| Crystal | Symmetry | Case | Functional | Result |
|---|---|---|---|---|
| GaB3N2P2 | - | sheet, +2% uniaxial strain in its plane, at right angles to a shortest lattice vector, other dimensions held | HSEsol | calculated lowest direct bandgap 3.087 eV |
| KNiO6I | P312 | +2.4% uniaxial strain along [0001], other dimensions held | HSE | mean nearest-neighbour distance 1.969 angstrom; d_min(O–first shell) 1.865 angstrom; first-shell O bond distance (max.) 1.872 angstrom |
| spinel nickel orthogermanate | - | +3% uniaxial strain along [110], other dimensions held | PBEsol+DMFT | max. long-lived d moment (PM state) 1.882 Bohr magnetons; largest instantaneous d-shell moment m_inst 1.914 Bohr magnetons |
| magnesium orthostannate | C2/m | +1.5% uniaxial strain along [100], other dimensions held | rigid-ion Morse (force field) | energy relative to the unstrained structure 1.519 meV per atom; axial stress under uniaxial loading (tensile positive) 2.740 GPa |